First-principles data

An O atom (bonded to 2 In and 2 Zn; 2.69 Å from the defect) at an O vacancy holding two H (charge 0; as two H on metals; the missing O was bonded to 3 In and 1 Ga; nearest metals Ga at 1.7 Å, In at 2.1 Å, In at 2.3 Å, In at 2.6 Å and Zn at 3.4 Å) in amorphous InGaZnO4 was studied in r²SCAN (remark: such values missed their lab check; a learned potential made the glass), where its quadrupole coupling C_Q of ¹⁷O equals 4.04 MHz and its field-gradient asymmetry η equals 0.77.